In the lab, SiO2 (P43212) shows a bulk modulus of 16.4 GPa (α-cristobalite, 298 K, adiabatic). When α-cristobalite silicon(IV) oxide (P4₃2₁2) is calculated with GGA-PBEsol, the B_0 is 14 GPa.
When TiHfO₄ (I4₁/a) (constrained to the TiGeO₄ lattice) is calculated with HSE, the average nearest-neighbor distance ⟨d_NN⟩ is 1.836 Å and the ⟨d_NN⟩ (Hf site, 4-fold coordination) is 2.047 Å.
When In2GaTe3 (P-3m1) is calculated with GGA-PBEsol (remark: doubtful), the ω_p ∥ c is 5.852 eV.
When Zr₂Te (P-3m1) is calculated with r²SCAN, the theoretical band gap is 0.0 eV.